ZrNiAl-type LaPdSn by r2SCAN -> theoretical density 8.37 g/cm^3, formation energy with respect to competing phases -47 meV per atom, crystal binding energy relative to isolated atoms 4.73 eV/atom, electronic DOS g(E_F) 0.25 per eV per atom
Ga2 Zn1 Zr1 in P4/mmm by r2SCAN -> theoretical density 7.44 g/cm^3, formation energy with respect to competing phases -12 meV per atom, crystal binding energy relative to isolated atoms 3.74 eV/atom, electronic DOS g(E_F) 0.22 per eV per atom
Pr1 Sb1 Te1 in P4/nmm by r2SCAN+rVV10 -> theoretical density 7.13 g/cm^3, formation energy with respect to competing phases -99 meV per atom, electronic DOS g(E_F) 0.21 per eV per atom
W3Si4 in I4/mmm by revTPSS -> theoretical density 11.58 g/cm^3, electronic DOS g(E_F) 0.15 per eV per atom
Sc4Se3S in Cmmm by r2SCAN -> theoretical density 4.72 g/cm^3, formation energy with respect to competing phases 36 meV per atom, crystal binding energy relative to isolated atoms 5.21 eV/atom, electronic DOS g(E_F) 0.50 per eV per atom
S2 Sb4 Te1 in R-3m by r2SCAN+D4 -> theoretical density 5.70 g/cm^3, formation energy with respect to competing phases 87 meV per atom, electronic DOS g(E_F) 0.06 per eV per atom
Hf1 N3 Zr2 in P-3m1 by r2SCAN -> theoretical density 9.36 g/cm^3, formation energy with respect to competing phases 40 meV per atom, crystal binding energy relative to isolated atoms 7.28 eV/atom, electronic DOS g(E_F) 0.32 per eV per atom
O6 Rh2 Te1 in Pnnm by r2SCAN+U -> theoretical density 7.32 g/cm^3, formation energy with respect to competing phases -4 meV per atom